First-principles data

At the PBEsol level, a (001)-oriented surface of monoclinic nickel diphosphide (12.1 Å thick film) shows a γ_surf of 1.83 J m-2.

According to PBEsol, a barium atom occupying a potassium lattice site (Ba_K) in phase III potassium nitrate (substitution level 1/7) (remark: doubtful: it includes the strain energy of another functional's geometry) has a substitution energy E_sub of -1.21 eV.